{"formula": "α-cristobalite SiO2 (101) with a trimethylsiloxy grafting density of 2.4 nm⁻² and a surface OH density of 2.4 nm⁻²", "case": "N atom (in C2H6N; bonded to 2 C, and to Si of the surface) of reacted Sn(NMe2)4 (split into C4H12N2Sn (with no bond to the surface), C2H6N (on Si) and C3H9N (with CH3 from the slab, with no bond to the surface)), surface coverage 0.61 nm⁻²", "xc": "PBEsol ΔSCF on r2SCAN+rVV10 geometries", "remark": "not checked against measurements; one of several forms of this termination; other products may be lower", "core-level N 1s binding-energy shift (relative to N bonded to 2 C and Sn in gaseous Sn(NMe2)4) [eV]": -0.64}